- rhombohedral SrAl2HfO6 (space group R32, No. 155): GGA-PBEsol (remark: doubtful) directionally averaged hole effective mass (harmonic mean) 1.035 m_0
- rhombohedral tungsten(IV) sulfide: LDA calculated lowest direct bandgap 1.818 eV; vs experiment: smallest direct gap = 2.06 eV (3R, 77 K, A exciton transition energy, exciton binding not added)
- chalcopyrite lithium indium ditelluride (space group I-42d, No. 122): r²SCAN K_0 26 GPa
- tetragonal Ge2OF2 (space group P42/nmc, No. 137): SevenNet-l3i5 (machine-learned potential) (remark: doubtful: it relaxed to a cell whose proportions differ from the given one's by over 8%; without LO-TO splitting) top zone-centre optical mode 684 cm⁻¹
- Hf2TiMoN2 (space group Amm2): HSE near-Fermi-level density of states (DOS, window half-width ≈ 0.2 eV) 0.325 states/eV per atom
- orthorhombic Ni4AgCu (space group Amm2, No. 38): EAM (force field) G_H 39.11 GPa, Hill-averaged Young's modulus 106.1 GPa, Poisson's ratio (Voigt–Reuss–Hill average) 0.356, polycrystalline P-wave velocity 4.404 km s⁻¹, polycrystalline shear wave velocity 2.082 km s⁻¹, θ_D from elastic constants 300.9 K
- tetragonal CoPd4Ni2Au (space group P4mm, No. 99): r²SCAN near-Fermi-level density of states (DOS, window half-width ≈ 0.2 eV) 0.951 states/eV per atom, spin polarization ratio near the Fermi energy -69.47 %, largest local spin magnetic moment μ_spin 2.228 Bohr magnetons
- tetragonal Hf4Ru3Zn (space group P4/mmm, No. 123), at 4 GPa: HSE calculated bandgap energy 0.00 eV
- CsAgSe (space group Cmcm): HLE17 effective mass of electrons 0.52 m_0
- cubic PbO2 (plumbic oxide) (space group Fm-3m, No. 225): r2SCAN+D3(BJ) (remark: doubtful: it includes the strain energy of another functional's geometry) E_form -0.93 eV/atom; vs experiment: PbO2 (P42/mnm): formation enthalpy = -276.65 kJ/mol (298 K)
- cubic CrIr7 (space group Fm-3m, No. 225), +3% biaxial strain in the (111) plane: HSE near-Fermi-level density of states (DOS, window half-width ≈ 0.2 eV) 0.723 states/eV per atom, spin polarization ratio near the Fermi energy 3.62 %, largest local spin magnetic moment μ_spin 3.203 Bohr magnetons, strain energy per atom 55.36 meV/atom, direction-averaged in-plane stress σ_ip (positive for tension) 19.56 GPa
- hexagonal Zr6CrAs2 (space group P-62m, No. 189): MS2 (remark: doubtful: it includes the strain energy of another functional's geometry) E_form -0.62 eV/atom
- monoclinic Sc2InAuSe4 (space group P2/m, No. 10): r²SCAN volumetric mass density 6.235 g cm⁻³, average nearest-neighbour interatomic distance 2.748 Å, lattice constant a 6.751 Å, lattice constant b 3.931 Å, c-axis lattice parameter 7.885 Å, ∠(a, c) of the conventional cell 114.0 °
- monoclinic C8H6N2S6 (space group P21/c, No. 14), at 0.5 GPa: r2SCAN+D3(BJ) directionally averaged hole effective mass (harmonic mean) 1.012 m_0
- trigonal Pb2NiF6 (space group P-3m1, No. 164), on the lattice of Ba2NiF6: HSE calculated bandgap energy 5.22 eV
- rhombohedral Sr2BiSbO6 (space group R-3, No. 148), on the lattice of Ca2BiSbO6: B3PW91 calculated lowest direct bandgap 4.648 eV, median optical transition energy 9.522 eV